According to r²SCAN+rVV10, a surface O atom (bonded to 2 H and Hf; donating an H bond to Cl, donating an H bond to O; 1.2 Å below the adsorbate-free surface's top heavy atom) beside intact adsorbed GaCl3 on amorphous HfO<sub>2</sub> surface at a coverage of 6.7 OH per nm² (θ = 0.84 nm⁻²) (remark: one small patch, and a learned potential made the glass; a bond of the surface opens) has a shortest O–H bond of 0.98 angstrom, a length of the longest oxygen–hydrogen bond of 1.04 angstrom, an O–Hf bond length of 2.15 angstrom, a H···acceptor distance of the hydrogen bond donated to O of 1.53 angstrom and a H···acceptor distance of the hydrogen bond donated to Cl of 2.14 angstrom.